At the DFT-r2SCAN level, the Zn_Ti substitutional defect at the (113) twin boundary in C54-type TiSi₂ (on the Ti site 1.2 Å from the boundary plane, 1 solute atom per 0.72 nm², a < b < c setting) (remark: not checked against measurements) shows a bulk-to-segregation-site energy difference for the solute, substitutional in bulk TiSi₂ as reference (negative = exothermic segregation) of -1.73 eV.
According to DFT-r2SCAN, substitutional Mn_Ti at the coincidence-site interface of C54-structure TiSi₂(001) with WC-structured TaN(0001) terminated by Ta (substituting on the most open Ti site, one solute atom per 1.38 nm², matched at 7:19 surface cells, rotated by 4.2°, TaN strained by -1.2% and -1.8%, with a the shortest axis and c the longest) (remark: not checked against measurements; an idealized interface, with no sites tried inside the TaN; the host has moments that may be an artifact) has a bulk-to-segregation-site energy difference for the solute, substitutional in bulk TiSi₂ as reference (negative = exothermic segregation) of -0.72 eV.